* γ-calcium orthosilicate: diffusion Monte Carlo on cohesion (with LDA's fixed nodes, against r²SCAN) correction by diffusion Monte Carlo to the cohesive energy -0.05 eV per atom
* Mn8Si2B3 (Pmmn): r²SCAN shear modulus 115 GPa, Young's modulus 275 GPa
* cubic barium difluoride (Fm-3m): r²SCAN+U calculated least direct gap 7.51 eV; vs experiment: smallest direct gap = 11.0 eV (fluorite, single crystal, Γ15-Γ1 interband transition, above exciton peak, reflection spectra)
* intermetallic V8MoTc2 (C2/m), (111) face: r²SCAN surface energy 3.16 J/m2
* tetragonal germanium disulphide (I-42d), (100) face: r²SCAN+rVV10 surface energy 0.69 J/m2
* bismuth copper oxide Bi2Cu4O5 (Pnna): r²SCAN shear modulus 18 GPa, Young's modulus 49 GPa
* zirconium tantalum telluride Zr2TaTe6 (C2/m): r²SCAN net magnetic moment 0.00 μB/atom
* sodium osmium oxide Na2OsO4 (P-62m): HSE06 calculated least direct gap 1.92 eV, calculated band gap with spin-orbit coupling 1.78 eV